Computed values

r²SCAN+rVV10 predicts that the Y-Mg-Os compound Y2Mg2Os (I4/mmm) has a bulk elastic modulus of 58 GPa.
r2SCAN meta-GGA gives Ag6GeO4(SeO4) (I41/amd) a bulk elastic modulus of 77 GPa.
r2SCAN meta-GGA gives Ho3Cu3Sb4 (I-43d) a bulk elastic modulus of 85 GPa.
r²SCAN+rVV10 gives the bismuth tin selenide Bi2Sn3Se6 (R-3m) a bulk elastic modulus of 41 GPa.
r²SCAN+U predicts that the sodium molybdenum oxide Na3MoO4 (P-1) has a bulk elastic modulus of 66 GPa.
r2SCAN meta-GGA predicts that the titanium niobium nitride TiNb3N6 (P21/m) has a bulk elastic modulus of 261 GPa.
r2SCAN meta-GGA predicts that the lithium nickel phosphide Li2Ni12P7 (P-6) has a bulk elastic modulus of 169 GPa.
r2SCAN meta-GGA gives Ag8Hg3PtGe4Te8S8 (C2) a bulk elastic modulus of 46 GPa.